Simulation summary

Ba₆In₄O₁₀TeSe [I4/mmm, tetragonal] / r²SCAN0 (remark: doubtful: it includes the strain energy of another functional's geometry) / E_mix (ref. Ba₃In₂O₅Se and Ba₃In₂O₅Te, both P4/mmm) 3.232 meV/atom